compound; space group; system; method; remark; density of states within about 0.4 eV of the Fermi level [states/eV per atom]
Cu3La4S4O4; No. 42; neutral Cu monovacancy (site 1 of 2), 30 atoms per supercell; PBEsol; doubtful: it relaxed to a cell whose proportions differ from the given one's by over 8%; 0.427
AgPd2Hf; No. 123; neutral Ag monovacancy, 32 atoms per supercell; r2SCAN; -; 0.343
Zn4YMg8; No. 139; Li-on-Mg substitution (14-fold site), 1 in every 32 substituted; HSE06; -; 0.295
Ba2CaBiO6; R-3; Cd substituting for Ca, 1 in 4; PBEsol; -; 0.815
ZnCu3Mg2; No. 194; -; HSE06; -; 0.292
TaNbSi3C5; P3m1; neutral Ta interstitial, 40-atom cell; r²SCAN+rVV10; -; 0.294
AlCuRhTi; No. 216; neutral Al-on-Ti antisite defect, 32 atoms per supercell; r2SCAN; -; 0.600
Al3CoNb2; No. 194; -; r2SCAN; -; 0.662